With r2SCAN, we obtain for trigonal ordered In₀.₁₂₅Ga₀.₈₇₅N (P3m1) (carriers: holes, per-atom: 0.05) a r2SCAN superconducting transition temperature at a doping of 0.05 holes per atom of 0.2 K, a r2SCAN-based critical temperature for superconductivity in anisotropic theory under p-type doping of 0.05 holes per atom of 3.4 K, an electron-phonon coupling strength calculated with r2SCAN at a hole concentration of 0.05 per atom of 0.31 and a r2SCAN logarithmically averaged phonon energy ħω_log at a doping of 0.05 holes per atom of 25.2 meV. Calculations on w-boron nitride (P6₃mc) (carriers: holes, per-atom: 0.05) with r2SCAN yield a r2SCAN superconducting transition temperature at a doping of 0.05 holes per atom of 1.7 K, a r2SCAN-based critical temperature for superconductivity in anisotropic theory under p-type doping of 0.05 holes per atom of 1.7 K, an electron-phonon coupling strength calculated with r2SCAN at a hole concentration of 0.05 per atom of 0.35 and a r2SCAN logarithmically averaged phonon energy ħω_log at a doping of 0.05 holes per atom of 97.3 meV. With r2SCAN, we obtain for trigonal ScAgSe₂ (P-3m1) (carriers: holes, per-atom: 0.05) a r2SCAN superconducting transition temperature at a doping of 0.05 holes per atom of 0.1 K, a r2SCAN-based critical temperature for superconductivity in anisotropic theory under p-type doping of 0.05 holes per atom of 0.1 K, an electron-phonon coupling strength calculated with r2SCAN at a hole concentration of 0.05 per atom of 0.34 and a r2SCAN logarithmically averaged phonon energy ħω_log at a doping of 0.05 holes per atom of 7.8 meV. With r2SCAN, we obtain for Pb2HgSe3 (R3m) (carriers: holes, per-atom: 0.05) a r2SCAN superconducting transition temperature at a doping of 0.05 holes per atom of 0.5 K, a r2SCAN-based critical temperature for superconductivity in anisotropic theory under p-type doping of 0.05 holes per atom of 0.6 K, an electron-phonon coupling strength calculated with r2SCAN at a hole concentration of 0.05 per atom of 0.46 and a r2SCAN logarithmically averaged phonon energy ħω_log at a doping of 0.05 holes per atom of 6.5 meV. With r2SCAN, we obtain for rhombohedral Sc₄Ag₃NaS₈ (R-3m) (carriers: holes, per-atom: 0.05) a r2SCAN superconducting transition temperature at a doping of 0.05 holes per atom of 2.9 K, a r2SCAN-based critical temperature for superconductivity in anisotropic theory under p-type doping of 0.05 holes per atom of 2.9 K, an electron-phonon coupling strength calculated with r2SCAN at a hole concentration of 0.05 per atom of 0.69 and a r2SCAN logarithmically averaged phonon energy ħω_log at a doping of 0.05 holes per atom of 8.8 meV. With r2SCAN, we obtain for trigonal AlSb₃ (P3m1) (carriers: holes, per-atom: 0.05) a r2SCAN superconducting transition temperature at a doping of 0.05 holes per atom of 0.0 K, a r2SCAN-based critical temperature for superconductivity in anisotropic theory under p-type doping of 0.05 holes per atom of 0.0 K, an electron-phonon coupling strength calculated with r2SCAN at a hole concentration of 0.05 per atom of 0.16 and a r2SCAN logarithmically averaged phonon energy ħω_log at a doping of 0.05 holes per atom of 10.1 meV. Calculations on α-mercury sulfide (carriers: holes, per-atom: 0.05) with r2SCAN yield a r2SCAN superconducting transition temperature at a doping of 0.05 holes per atom of 0.0 K, a r2SCAN-based critical temperature for superconductivity in anisotropic theory under p-type doping of 0.05 holes per atom of 0.0 K, an electron-phonon coupling strength calculated with r2SCAN at a hole concentration of 0.05 per atom of 0.19 and a r2SCAN logarithmically averaged phonon energy ħω_log at a doping of 0.05 holes per atom of 7.7 meV. With r2SCAN, we obtain for tetragonal germanium diarsenide (P-42₁m) (carriers: holes, per-atom: 0.05) a r2SCAN superconducting transition temperature at a doping of 0.05 holes per atom of 0.0 K, a r2SCAN-based critical temperature for superconductivity in anisotropic theory under p-type doping of 0.05 holes per atom of 0.0 K, an electron-phonon coupling strength calculated with r2SCAN at a hole concentration of 0.05 per atom of 0.23 and a r2SCAN logarithmically averaged phonon energy ħω_log at a doping of 0.05 holes per atom of 10.9 meV. With r2SCAN, we obtain for trigonal InCdGeAsSeCl₂ (P-3m1) (carriers: holes, per-atom: 0.05) a r2SCAN superconducting transition temperature at a doping of 0.05 holes per atom of 5.6 K, a r2SCAN-based critical temperature for superconductivity in anisotropic theory under p-type doping of 0.05 holes per atom of 5.5 K, an electron-phonon coupling strength calculated with r2SCAN at a hole concentration of 0.05 per atom of 0.93 and a r2SCAN logarithmically averaged phonon energy ħω_log at a doping of 0.05 holes per atom of 8.0 meV. Calculations on rhombohedral Sc₃Ag₃YNaSe₈ (R-3m) (carriers: holes, per-atom: 0.05) with r2SCAN yield a r2SCAN superconducting transition temperature at a doping of 0.05 holes per atom of 1.7 K, a r2SCAN-based critical temperature for superconductivity in anisotropic theory under p-type doping of 0.05 holes per atom of 1.7 K, an electron-phonon coupling strength calculated with r2SCAN at a hole concentration of 0.05 per atom of 0.62 and a r2SCAN logarithmically averaged phonon energy ħω_log at a doping of 0.05 holes per atom of 6.8 meV. With r2SCAN, we obtain for Y2CS (R-3m) (carriers: holes, per-atom: 0.05) a r2SCAN superconducting transition temperature at a doping of 0.05 holes per atom of 0.0 K, a r2SCAN-based critical temperature for superconductivity in anisotropic theory under p-type doping of 0.05 holes per atom of 0.0 K, an electron-phonon coupling strength calculated with r2SCAN at a hole concentration of 0.05 per atom of 0.23 and a r2SCAN logarithmically averaged phonon energy ħω_log at a doping of 0.05 holes per atom of 25.7 meV. With r2SCAN, we obtain for orthorhombic CdAs (Pbca) (carriers: holes, per-atom: 0.05) a r2SCAN superconducting transition temperature at a doping of 0.05 holes per atom of 0.0 K, a r2SCAN-based critical temperature for superconductivity in anisotropic theory under p-type doping of 0.05 holes per atom of 0.0 K, an electron-phonon coupling strength calculated with r2SCAN at a hole concentration of 0.05 per atom of 0.29 and a r2SCAN logarithmically averaged phonon energy ħω_log at a doping of 0.05 holes per atom of 10.7 meV.